| compound | method | remark | result |
|---|---|---|---|
| Ti adatom on free-standing graphene with a divacancy having 4 edge C atoms substituted by O | RPBE on r²SCAN+rVV10 geometries | not checked against measurements; leaving the opening costs more | barrier to cross the sheet from its landing position 0.53 eV |
| one Y adatom on free-standing monolayer 1T-PtSe2 with one Pt vacancy | HSE06+rVV10 on r²SCAN+rVV10 geometries | not checked against measurements; may not be converged; the atom pulls one of the sheet's from its place; a trap on the path costs more to leave; leaving the opening costs more | top-to-bottom penetration barrier (Eb) from the as-landed adsorbed state 4.04 eV; ΔE‡ for upward passage through the sheet, relative to the landing site on the lower face 1.34 eV |
| single Mn adatom on freestanding graphene with one C vacancy, lattice expanded 6% in both in-plane directions | r²SCAN+rVV10 | not checked against measurements; leaving the opening costs more | barrier to cross the sheet from its landing position 0.87 eV |
| one Cr atom on free-standing monolayer 1T-TiS2 with two S vacancies, one in each face and as close as they can be | HSE06+rVV10 on r²SCAN+rVV10 geometries | not checked against measurements; the empty opening is metastable; assumes that the spin changes freely | barrier to cross the sheet from its landing position 1.53 eV |
| one Co atom on free-standing graphene with a six-atom hole (one ring) whose 6 rim atoms each carry one H | r²SCAN+rVV10 | not checked against measurements; assumes that the spin changes freely | barrier to cross the sheet from its landing position 1.01 eV |
| one Sr atom on a perfect hexagonal SiO2 bilayer sheet without a substrate | RPBE on r²SCAN+rVV10 geometries | not checked against measurements | barrier to cross the sheet from its landing position 2.05 eV |
| one Mo atom on free-standing pristine hexagonal bilayer SiO2 | r²SCAN+rVV10 | not checked against measurements | barrier to cross the sheet from its landing position 1.25 eV |
| single Na atom on suspended pristine single-layer 1H-MoS2, 2% biaxial tension applied | HSE06+rVV10 on r²SCAN+rVV10 geometries | not checked against measurements | barrier to cross the sheet from its landing position 6.54 eV |
| isolated Fe atom on substrate-free 1T-HfSe2 single layer with a cross-layer Se vacancy pair on nearest-neighbour top and bottom sites | rev-vdW-DF2 on r²SCAN+rVV10 geometries | not checked against measurements; the empty opening is metastable; assumes that the spin changes freely | barrier to cross the sheet from its landing position 0.88 eV |
| one Fe atom on free-standing monolayer h-BN with a single B vacancy | RPBE on r²SCAN+rVV10 geometries | not checked against measurements; leaving the opening costs more | barrier to cross the sheet from its landing position 1.05 eV |
| one Ir atom on free-standing monolayer 1T-PtSe2 with two Se vacancies, one in each face and as close as they can be | HSE06+rVV10 on r²SCAN+rVV10 geometries | not checked against measurements; leaving the opening costs more | barrier to cross the sheet from its landing position 1.31 eV |
| single Rh atom on suspended h-BN monolayer with a tetravacancy centred on one N whose 6 edge atoms are substituted by O | rev-vdW-DF2 on r²SCAN+rVV10 geometries | not checked against measurements | barrier to cross the sheet from its landing position 0.39 eV |